PBE0-D3(BJ)/SMD//B3LYP-D4 with 12 explicit outer waters run on the aqueous equilibrium [Ru(NH3)4(H2O)2]³⁺ ⇌ [Ru(NH3)4(OH)(H2O)]²⁺ + H⁺ (remark: the same calculation in ωB97M-V/SMD missed its lab check; the method's mean absolute error on like measurements is 2.2 log units) finished: pKa at 25 °C = 2.3
LC-ωPBE-D3(BJ)/SMD//B3LYP-D4 with no outer waters and a literature proton hydration energy run on loss of H⁺ from C₃H₄O₄ to give C₃H₃O₄⁻ in water, ligand, in any protonation state: malonate (remark: the same calculation in ωB97M-V/SMD missed its lab check; the method's mean absolute error on like measurements is 3.8 log units) finished: pKa at 25 °C = 1.5
LC-ωPBE-D3(BJ)/SMD//B3LYP-D4 with no outer waters and a literature proton hydration energy run on [Cd(C₆H₅N₃)(H₂O)₅]²⁺(aq) ⇌ [Cd(C₆H₄N₃)(H₂O)₅]⁺(aq) + H⁺(aq), ligand, in any protonation state: benzotriazole (remark: the same calculation in ωB97M-V/SMD missed its lab check; the method's mean absolute error on like measurements is 4.1 log units) finished: pKa at 25 °C = 7.1
ωB97M-V/SMD//B3LYP-D4 with 12 explicit outer waters plus a DLPNO-CCSD(T) correction found without them run on acid dissociation C₃H₄NS⁺ ⇌ C₃H₃NS + H⁺ in water, ligand, in any protonation state: thiazole (remark: the method's mean absolute error on like measurements is 1.0 log units) finished: pKa at 25 °C = 1.5
LC-ωPBE-D3(BJ)/SMD//B3LYP-D4 with no outer waters and a literature proton hydration energy run on formation of [YF₄(OH)(H₂O)₂]²⁻(aq) and H⁺(aq) from [YF₄(H₂O)₃]⁻(aq) (remark: the same calculation in ωB97M-V/SMD missed its lab check; the method's mean absolute error on like measurements is 4.1 log units) finished: pKa at 25 °C = 17.2
ωB97M-V/SMD//B3LYP-D4 with 12 explicit outer waters run on formation of [Ir(OH)₆]²⁻(aq) and H⁺(aq) from [Ir(OH)₅(H₂O)]⁻(aq) (remark: this method missed its lab check; the method's mean absolute error on like measurements is 1.6 log units) finished: pKa at 25 °C = 8.2, standard Gibbs energy of reaction at 25 °C = 46.7 kJ/mol
PBE0-D3(BJ)/SMD//B3LYP-D4 with no outer waters and a literature proton hydration energy run on protolytic equilibrium [MoO₂Cl₂(H₂O)₂] ⇌ [MoO₂Cl₂(OH)(H₂O)]⁻ + H⁺ in aqueous medium (remark: the same calculation in ωB97M-V/SMD missed its lab check; the method's mean absolute error on like measurements is 4.1 log units) finished: pKa at 25 °C = 0.8
PBE0-D3(BJ)/SMD//B3LYP-D4 with no outer waters and a literature proton hydration energy run on formation of neutral [Au(NH₃)(OH)] and H⁺ from the [Au(NH₃)(H₂O)]⁺ cation in water (remark: the same calculation in ωB97M-V/SMD missed its lab check; the method's mean absolute error on like measurements is 4.1 log units) finished: pKa at 25 °C = 5.0
ωB97M-V/C-PCM//B3LYP-D4 with no outer waters and a literature proton hydration energy run on the aqueous equilibrium [Ni(CH2N5)(H2O)5]⁺ ⇌ [Ni(CH2N5)(OH)(H2O)4] + H⁺, ligand, in any protonation state: 5-aminotetrazolate (remark: the same calculation in ωB97M-V/SMD missed its lab check) finished: pKa at 25 °C = 11.3
ωB97M-V/C-PCM//B3LYP-D4 with no outer waters and a literature proton hydration energy run on protolytic equilibrium [GaF₃(H₂O)₃] ⇌ [GaF₃(OH)(H₂O)₂]⁻ + H⁺ in aqueous medium (remark: the same calculation in ωB97M-V/SMD missed its lab check) finished: pKa at 25 °C = 5.9
DLPNO-CCSD(T)/CBS//B3LYP-D4 plus ωB97M-V/SMD solvation with no outer waters and a literature proton hydration energy run on protolytic equilibrium [TaF₂(OH)₃(H₂O)] ⇌ [TaF₂(OH)₄]⁻ + H⁺ in aqueous medium (remark: the same calculation in ωB97M-V/SMD missed its lab check; the method's mean absolute error on like measurements is 4.4 log units) finished: pKa at 25 °C = 4.2
ωB97M-V/SMD//B3LYP-D4 with 12 explicit outer waters run on aqueous equilibrium C6H21N4³⁺ ⇌ C6H20N4²⁺ + H⁺, ligand, in any protonation state: triethylenetetramine (remark: the method's mean absolute error on like measurements is 1.1 log units) finished: pKa at 25 °C = 8.2, standard Gibbs energy of reaction at 25 °C = 46.6 kJ/mol